DFT results

rhombohedral MgIn2VO6 (space group R3), neutral v_In center (site 2 of 2), 40-atom supercell, referenced to the pure elements / r²SCAN+D3(BJ)-ATM (remark: doubtful: it includes the strain energy of another functional's geometry) / defect formation energy: 2.46 eV